DFT results

compound; system; functional; remark; result
aqueous conversion of [Cu(NH2OH)2(H2O)4]²⁺ (octahedral, doublet, ligand bound by 1 O on N and 1 amine N, protonated at O on N and amine N) to [Cu(NH2OH)2(H2O)3]²⁺ (square pyramidal, doublet, ligand bound by 2 amine N, protonated at O on N ×2); "balanced by liquid water; ligand, in any protonation state: hydroxylamine"; r2SCAN-D4/SMD//B3LYP-D4 with no outer waters; not checked against measurements; standard Gibbs energy change at 25 °C 13.1 kJ/mol
SiO2 film on a relaxed Si0.25Ge0.75(001) substrate; "O atom (bonded to 2 Si at 1.62 Å with an angle of 158°; 5.4 Å into the amorphous SiO2 from the interface) in a stack"; PBEsol ΔSCF on HSE06 geometries; "atoms' shifts narrowly missed their lab check; one small model of the interface; the alloy is an ordered stand-in"; "core-level O 1s binding-energy shift (relative to the mean line inside the amorphous SiO2) 0.18 eV; initial-state part of the O 1s shift (relative to the mean line inside the amorphous SiO2) 0.17 eV; final-state (screening) part of the O 1s shift (relative to the mean line inside the amorphous SiO2) 0.01 eV"
Si(100)-(2×1), with one NH2 and one H on each dimer, and every NH2 on the same side of the row; "surface N atom (bonded to H and Si, and to Hf of the adsorbate; level with the adsorbate-free surface's top heavy atom) beside the adsorbed product of the step N-H* + Hf(NEtMe)4 → N-Hf(NEtMe)3* + HNEtMe, coverage 0.85 per nm²"; r2SCAN on r2SCAN+rVV10 geometries; the product may have lower forms; "Bader charge of N (ground state) -1.79 e; Bader charge of N (with the core hole, counting its charge) -1.48 e"
the gas-phase reaction HfCpCl3 + SiF(OSiH3)3 → HfCl3F + Si(OSiH3)3(cyclo[CHCHCHCHCH]); "second reactant: a molecular model of a fluoride; surface modeled: silica"; r2SCAN-D4//ωB97X-D3(BJ); not checked against measurements; activation enthalpy at 298 K (from separated reactants, singlet path) 154.4 kJ/mol
gas-phase dissociative ionization e⁻ + ZnMe2(NH3) → ZnMe2⁺ + NH3 + 2 e⁻; -; PBE0-D3(BJ)//ωB97X-D3(BJ); not checked against measurements; thermochemical threshold energy at 0 K 9.07 eV
an adlayer of EtCp on Co/Si-terminated CoSi(100); 1.56 nm² cell; RPBE//rev-vdW-DF2; "not checked against measurements; at best metastable in rev-vdW-DF2"; mean formation energy per adsorbate (5.1 per nm², against CH4(g) and H2(g)) 9.31 eV
H loss from cyclo[CH2CH2CH2CH2CH2]* to the surface, giving cyclo[CH2CH2CH2CH2CH]* + H*, on Ru(10-11); -; RPBE//rev-vdW-DF2; not checked against measurements; reaction energy (each species adsorbed separately) 0.08 eV
gaseous Si(NH2); name: amidosilicon; ωB97X-D3(BJ); -; Si-N distance 1.706 Å
gas-phase reaction Si(CH3)2(N(CH3)2)2 + cyclo[OSiH2OSiH2] → Si(CH3)2(N(CH3)2)(OSiH2OSiH2N(CH3)2); "second reactant: a molecular model of a siloxane ring of two Si; surface modeled: silica"; ωB97X-D3(BJ); -; "Si-N distance (broken bond, in the product) 5.64 Å; Si-N Mayer bond order (broken bond, in the product) 0.00; Si-O distance (new bond in the product) 1.65 Å; Si-O Mayer bond order (new bond in the product) 1.10; Si-N distance (new bond in the product) 1.71 Å; Si-N Mayer bond order (new bond in the product) 1.19"
fluorinated monoclinic HfO2(-111) surface (18.3 F/nm²); "C atom (in C2H6In; bonded to 3 H and In; one of 2 alike) of reacted InMe3 (split into C2H6In (on F) and CH3 (on Hf)), areal coverage of 0.76 per square nanometer"; PBEsol ΔSCF on r2SCAN+rVV10 geometries; "not checked against measurements; the surface is metastable, as it has a lower form; other products may be lower"; core-level C 1s binding-energy shift (relative to C bonded to 3 H and In in gaseous InMe3) 1.02 eV
reduced-density amorphous InGaZnO4 (ρ = 5.53 g cm⁻³); "O atom (bonded to 1 Ga and 2 Zn; 3.10 Å from the defect) at interstitial H (charge +1; as a hydroxyl; nearest metals Ga at 2.4 Å, In at 2.7 Å, Ga at 2.8 Å, Zn at 2.9 Å and In at 3.5 Å)"; LAK on r2SCAN geometries; "such values missed their lab check; a learned potential made the glass"; quadrupole coupling C_Q of ¹⁷O 4.67 MHz
aluminium arsenide; antisite arsenic on the aluminum sublattice, charge-state-specific ground-state geometry; HSE06; not checked against measurements; "transition level above the valence band top at a hydrostatic volume change of -1.5% (+2/+1) 0.697 eV; transition level above the valence band top at a hydrostatic volume change of +1.5% (+2/+1) 0.655 eV; transition level above the valence band top at -2% biaxial strain in the (001) plane (+2/+1) 0.625 eV; transition level above the valence band top at +2% biaxial strain in the (001) plane (+2/+1) 0.517 eV; transition level above the valence band top at -1% strain under uniaxial stress along [110] (+2/+1) 0.619 eV; transition level above the valence band top at +1% strain under uniaxial stress along [110] (+2/+1) 0.635 eV"